DFT results

Br1 Cu1 S2 [P2_1/c] by r²SCAN+rVV10 → exfoliation energy 15.6 meV/Å², exfoliation energy 69 meV/atom, layer ionisation energy 6.03 eV, layer electron affinity 4.90 eV
Cs2RbO [C2/m] by r²SCAN+rVV10 → exfoliation energy 14.1 meV/Å², exfoliation energy 86 meV/atom, layer states at Fermi level 0.68 per eV per atom, layer work function 2.14 eV, layer thickness between outermost nuclei 3.32 Å
Br3 I1 V2 [C2/m] by r²SCAN+U+rVV10 → exfoliation energy 11.8 meV/Å², exfoliation energy 51 meV/atom, exfoliation energy from a better stacking 12.4 meV/Å²
niobium trisulfide (NbS3) [P2_1/c] by r²SCAN+rVV10 → exfoliation energy 20.9 meV/Å², exfoliation energy 44 meV/atom, layer ionisation energy 5.12 eV, layer electron affinity 4.47 eV
samarium tritelluride (SmTe3) [Cmcm] by r²SCAN+rVV10 (remark: 4f levels left out) → exfoliation energy 23.1 meV/Å², exfoliation energy 55 meV/atom, layer states at Fermi level 0.20 per eV per atom, layer work function 5.02 eV, layer thickness between outermost nuclei 9.26 Å
Co1 Mn1 Y2 [R3m] by r²SCAN+rVV10 → exfoliation energy 94.9 meV/Å², exfoliation energy 312 meV/atom, layer states at Fermi level 0.87 per eV per atom, layer step in vacuum level 0.06 eV, layer net moment 3.27 μB per formula unit
Br4 Sn1 Sr1 [C2/m] by r²SCAN+rVV10 → exfoliation energy 9.9 meV/Å², exfoliation energy 56 meV/atom, exfoliation energy from a better stacking 10.6 meV/Å²
AsP [P21/m] by r²SCAN+rVV10 → exfoliation energy 15.4 meV/Å², exfoliation energy 78 meV/atom, layer ionisation energy 5.82 eV, layer electron affinity 4.05 eV